Simulation summary

When Ga_Si (site 2 of 2) in LaThPt₄Si₄ (C2/m) (1/12 substitution) is calculated with DFT (PBEsol), the substitution energy E_sub is 0.4 eV.
We ran DFT (r2SCAN) on Fe₂Co₂PtNi(10-10) (P-3m1) (t_film = 3.5 Å) and found that its workfunction is 4.1 eV.
We ran vdW-DF3-opt1 on HgZnO₂(110) (I-42d) (t_film = 5.3 Å) and found that its calculated smallest valence-to-conduction band gap at the same k-point is 1.426 eV.
When In3Ga2Sn2 (C2/m) is calculated with r2SCAN+SOC (remark: doubtful), the DOS within ~0.2 eV of EF is 0.409 states/eV per atom.
We ran r2SCAN+D3(BJ)-ATM on Sc₂Ru₃In(100) (Cmmm) (t_film = 8.8 Å) and found that its workfunction is 4.3 eV.
When Nb4B7C (P-6m2) is calculated with HISS (remark: doubtful: the cell and its end members may not have kept one structure), the ΔH_mix relative to NbB₂ (P63/mmc) and NbC₂ (P63/mmc) is 4.096 meV/atom.
We ran r2SCAN+D3(BJ) on a nanosheet of Hf₃Ti₂S₂Se₈ (C2/m) (1 layer thick) and found that its calculated band gap Eg is 0.3 eV.
When neutral In_Zr (8-fold site) in Zr₅In₃ (P6₃/mcm) (32-site supercell, μ_Zr at the Zr-rich limit) is calculated with hybrid DFT (HSE06) (remark: doubtful: it includes the strain energy of another functional's geometry), the E_form is 1.4 eV.
We ran DFT (PBEsol) on a (11-20) thin film of TaNi₂P₂ (≈15-Å-thick layer with the outermost Ni substituted by Ru, indices in the ordered crystal's lattice basis) and found that its DOS within ~0.2 eV of EF is 0.585 states/eV per atom.
When Nb_Ca in CaF₂ (Fm-3m) (1/8 substitution) is calculated with DFT (r2SCAN), the total magnetic moment per cell is 1 μ_B and the largest local magnetic moment (spin contribution) is 0.694 μ_B.
We ran PET-MAD-S 1.6 (machine-learned potential) on RhPd₂Cu₅ (I4/mmm) and found that its bulk modulus is 159 GPa.
We ran HSEsol on TaFeGe(11-20) (P6₃mc) (t_film = 4.1 Å) and found that its net spin moment is 1.0 μ_B/atom.